Simulation summary

We ran r2SCAN meta-GGA on intermetallic LaNdThAl$_6$ (P$\bar{6}$m2, No. 187) and found that its E$_f$ is -0.51 eV per atom.
When CeBC (C2/m, No. 12) is calculated with r2SCAN+rVV10, the E$_f$ is -0.49 eV per atom.
We ran r2SCAN meta-GGA on potassium sodium aluminum oxide (K$_3$Na$_2$AlO$_4$) (P1, No. 1) and found that its E$_f$ is -1.91 eV per atom.
We ran r2SCAN+U+rVV10 on CrOF (P2$_1$/m, No. 11) and found that its E$_f$ is -2.48 eV per atom.
We ran r2SCAN meta-GGA on Co7Al8 (P4/m) and found that its E$_f$ is -0.49 eV per atom.
We ran r2SCAN meta-GGA on rhodium copper germanide (Rh$_2$CuGe) (Fm$\bar{3}$m, No. 225) and found that its E$_f$ is -0.39 eV per atom.
We ran BEEF-vdW on intermetallic Re$_3$Pd$_2$ (P$\bar{3}$m1, No. 164) and found that its E$_f$ is 0.05 eV per atom.
When RbNbO$_9$S$_2$ (Pnma, No. 62) is calculated with r2SCAN meta-GGA, the E$_f$ is -1.97 eV per atom.
We ran r2SCAN meta-GGA on intermetallic KAu$_3$Sn$_3$ (Pmmn, No. 59) and found that its E$_f$ is -0.27 eV per atom.
When Er3Pt2 (R-3) is calculated with r2SCAN meta-GGA, the E$_f$ is -1.22 eV per atom.
We ran r2SCAN meta-GGA on scandium copper aluminum silicide (ScCu$_4$Al$_6$Si$_2$) (Immm, No. 71) and found that its E$_f$ is -0.16 eV per atom.
We ran r2SCAN+rVV10 on barium gold antimonide (BaAuSb) (P6$_3$/mmc, No. 194) and found that its E$_f$ is -1.06 eV per atom.
We ran r2SCAN meta-GGA on lanthanum ruthenium germanide (LaRuGe) (P4/nmm, No. 129) and found that its E$_f$ is -0.74 eV per atom.
When ZrZn$_2$ON$_2$ (P3m1, No. 156) is calculated with HSE06+D3, the E$_f$ is -1.21 eV per atom.
We ran r2SCAN+rVV10 on half-Heusler CoHfSb and found that its E$_f$ is -0.71 eV per atom.
We ran r2SCAN meta-GGA on intermetallic Th$_2$Zr$_3$Pt$_3$ (Cmcm, No. 63) and found that its E$_f$ is -0.87 eV per atom.